DFT results

## cubic ScAgCuIn [F-43m]
LDA (VWN) results
density of states within about 0.2 eV of the Fermi energy: 0.395 states/eV per atom
Fermi velocity averaged over the Fermi surface: 5.953 10⁵ m/s